Computed values

r2SCAN+rVV10//rev-vdW-DF2 gives the dissociation of adsorbed MoF2 into adsorbed MoF and F on Mo/Si-terminated tetragonal MoSi2(110) (remark: the same calculation in rev-vdW-DF2 missed its lab check) a reaction barrier measured from the adsorbed reactant of 1.03 eV. DD-PBE0 on HSE06 geometries predicts that Hg on Sn's site in rutile SnO2 in P42/mnm (charge 0, spin 1, about D2h symmetry, nucleus: Sn with 6 O at 2.04 to 2.07 Å, 3.23 Å from the atom with the most spin, mean of 2 alike) has a spin density integrated over the atom's Voronoi cell of -0.003 electrons. HSE06 ΔSCF on r2SCAN+rVV10 geometries gives a Hf atom (in C8H26HfN4; bonded to 4 N, and to 2 O of the surface) of reacted Hf(NMe2)4 (turned into C8H26HfN4 (with H2 from the slab, on O)) on OH-covered β-Ga2O3(010) (terminal hydroxyl density 5.8 nm⁻², bridging hydroxyl density 5.8 nm⁻²) (coverage = 0.73/nm2) (remark: not checked against measurements; other products may be lower; less sure for a transition metal in a compound) a Hf 4f7/2 binding energy shift relative to Hf bonded to 4 N in gas-phase Hf(NMe2)4 of 1.33 eV. PBEsol on r2SCAN+rVV10 geometries predicts that an unsupported (001) nanosheet comprising 2 cationic layers of orthorhombic Pca21-HfO2 (bulk P ∥ c, 1×2 cell, 1 × (O²⁻ addition at the +P face, O²⁻ removal at the −P face) per 52 Å² cell, ±P as cut) (remark: not checked against measurements; the film left that phase as it relaxed, and what it became depends on the search; rough, as the bare film leaves this phase) has an energy change ΔE on adding charges to the faces of the bare film, per pair (negative if exothermic) of -1.033 eV. r2SCAN+rVV10 gives hydroxylated m-ZrO2(001) (7.5 bridging OH/nm²) after adsorption of 1.9 HCl/nm² (1.07 nm² supercell) (remark: from a provisional projection) a ⟨ICOHP⟩ of intact O–Zr back bonds, before modification, surface O sites taking up 1 added H of -6.25 eV and a mean ICOHP of the intact O–Zr back bonds after modification, for surface O bonded to 1 added H of -3.95 eV. PW6B95-D3(BJ)//ωB97X-D3(BJ) predicts that the reaction of SiH3OCH3 with H2 to form SiH4 and CH3OH in the gas phase (remark: the same calculation in ωB97M-V missed its lab check on activation energies) has an enthalpy of the singlet transition state relative to the separated reactants at 298 K of 210.5 kJ/mol. r2SCAN meta-GGA gives an O atom (bonded to 3 In; 3.25 Å from the defect) at interstitial H (charge -1; as H on metal; nearest metals Ga at 1.8 Å, In at 2.1 Å, In at 2.3 Å, In at 3.0 Å and Ga at 3.3 Å) in amorphous In-Ga oxide (In:Ga = 1:1) (remark: not checked against measurements; a learned potential made the glass; usually not the lowest form at this charge; without the cell's charged background, about 0.2 eV higher per unit of positive charge; with the core hole its sign may differ) an O 1s binding energy shift without final-state effects, relative to the O average in the defect-free film of -0.48 eV and an O 1s binding energy shift in the initial-state approximation, relative to the same atom without the defect of -0.18 eV. HSE06 on r2SCAN geometries gives InGaZnO4 (R3m) containing 1.4×10²¹ cm⁻³ of Pb_Ga defects (11.1% of Ga sites) (gallium and zinc occupying different crystal layers, neutral dopant superlattice, r2SCAN cell parameters of the undoped host, SOC excluded) (remark: not checked against measurements) a calculated ε̄_s(maj) − E_V of the in-gap Pb s level, majority spin of 2.00 eV, a calculated bottom of the majority-spin Pb s level in the gap above the valence band edge of 1.93 eV, a calculated top of the majority-spin Pb s level in the gap above the valence band edge of 2.08 eV, an occupation of the in-gap Pb s level in the majority-spin channel of 100 % and a fraction on the lead atom of the majority-spin Pb s level in the gap of 36 %. r2SCAN meta-GGA predicts that interstitial H in amorphous In-Ga-Sn oxide (In:Ga:Sn = 4:1:1) (mean over O sites bonded to 4 In) (remark: a learned potential made the glass; not checked against measurements) has an energy offset from the mean O site, q = +1 of 0.04 eV. HSE06 on r2SCAN geometries predicts that a Zn atom (neighbours O at 1.87, 1.90 and 1.96 Å; nearest metal In at 2.80 Å; 2.21 Å from the defect) at an O vacancy with one H 3.1 Å away (charge 0; as H on metal; the missing O was bonded to 2 Ga and 1 Zn; the metals nearest to the vacant site are In at 1.9 Å, Zn at 2.2 Å, Ga at 2.7 Å, In at 3.0 Å and Ga at 3.1 Å) in amorphous 1:1:2 indium-gallium-zinc oxide (remark: a learned potential made the glass; it may ionize in a larger cell; this form is never the stable one in HSE06) has a s contribution to the local spin moment in the PAW sphere of 0.013 electrons, a spin-up minus spin-down p occupancy of the atom's PAW sphere of 0.018 electrons and an on-site d spin population (PAW sphere) of 0.012 electrons. HSE06 hybrid DFT predicts that the Bi_{Si} defect in sinoite (disilicon dinitride oxide) (charge -2, spin 1/2, about C1 symmetry, nucleus: N with 3 Si at 1.72 to 1.74 Å, 3.18 Å from the atom with the most spin) (remark: this charge is never the stable one) has a principal component of A(¹⁴N) with the smallest absolute value of 12.2 MHz, a ¹⁴N principal hyperfine coupling constant (middle by magnitude) of 12.2 MHz, a principal ¹⁴N hyperfine coupling constant of largest magnitude of 18.4 MHz and a core contribution to A_iso(¹⁴N) of -1.75 MHz. LAK on r2SCAN geometries gives an In atom (bonded to 6 O; 3.74 Å from the defect) at an O vacancy holding two H (charge +2; as one H on metal and a hydroxyl; the missing O was bonded to 2 Ga and 2 Zn; nearest metals Zn at 1.5 Å, Ga at 1.9 Å, Zn at 2.2 Å, Ga at 2.3 Å and Ga at 3.3 Å) in amorphous 1:3:2 indium-gallium-zinc oxide (remark: such values missed their lab check, which had only other elements; a learned potential made the glass; the sign means little, as η is near 1) a quadrupole coupling constant C_Q of ¹¹⁵In of -233 MHz. r2SCAN meta-GGA gives the N_{O}–Mg_{Hf} center in ordered Hf0.5Zr0.5O2 in Pc (polar o-phase, alternating Hf/Zr (001) layers, q = +3, 3-coordinate O site, defect point group C1) a mean N–O distance (defect N to 2 O neighbours) of 1.264 Å and a total spin magnetic moment of 0 Bohr magnetons. r2SCAN ΔSCF gives an O atom (neighbours Zn at 1.92 Å (which has 3 O), In at 2.21 Å (6 O), In at 2.22 Å (5 O), In at 2.48 Å (4 O); 2.47 Å from the defect) at an O vacancy holding one H (charge +1; as H on metal; the missing O was bonded to 1 In and 2 Zn; nearest metals Zn at 1.8 Å, In at 2.1 Å, Zn at 2.4 Å, Zn at 3.4 Å and Zn at 3.5 Å) in a-InZnO (In:Zn = 1:1) (remark: not checked against measurements; a learned potential made the glass; the structure isn't a minimum in HSE06; without the cell's charged background, about 0.2 eV higher per unit of positive charge) an O 1s core-level shift (CLS) from the mean O binding energy in the pristine film of 0.13 eV. BEEF-vdW on rev-vdW-DF2 geometries predicts that an ordered monolayer of the carboxylic acid C3H6O2 (R-COOH → RCOO* + ½ H2, R = ethyl) on bare Al(111) substrate (remark: not checked against measurements; a thicker slab binds a little more weakly; a small difference, which magnifies errors) has a differential reaction energy per molecule from 3.63 to 4.15 molecules/nm² (negative = favorable) of -1.8 eV and a differential reaction energy per molecule from 4.15 to 4.84 molecules/nm² (negative = favorable) of -1.7 eV. r2SCAN+rVV10 gives a shorted capacitor of wurtzite Al0.67Sc0.33N (0001) between Mo(110) electrodes (8 cation planes thick, ordered alloy with zigzag chains of the rarer cation, bcc Mo strained to fit the film, abrupt single-domain model, polarized from bottom to top, with one N vacancy in the outermost layer at the top interface, one per 83 Å², neutral cell) (remark: not checked against measurements) a vacancy–Sc NN distance in the optimized structure of 2.31 Å and a vacancy–Al NN distance in the optimized structure of 2.05 Å.